Simulation summary

## NaCl-type lanthanum monoselenide, neutral vacancy on the Se sublattice (V_Se), Se-rich limit, 32-atom supercell
r²SCAN results
formation energy: 5.0 eV

## ordered In0.5Ga0.5AlSe3 [P1, No. 1], neutral Ga self-interstitial (Ga_i), 30-atom supercell, referenced to the pure elements
PET-MAD-S 1.6 (machine-learned potential) results
formation energy: 1.6 eV

## ordered Si0.75Ge0.25O2 [C2, No. 5], neutral vacancy on the Si sublattice (V_Si) (site 2 of 2), 24-atom supercell, referenced to the pure elements
GGA-PBE results
formation energy: 15.7 eV

## ordered Sn0.2Si0.3Ge0.5 [Cm, No. 8], neutral vacancy on the Ge sublattice (V_Ge) (site 2 of 3), 30-atom supercell, referenced to the pure elements
r²SCAN+rVV10 results
formation energy: 2.4 eV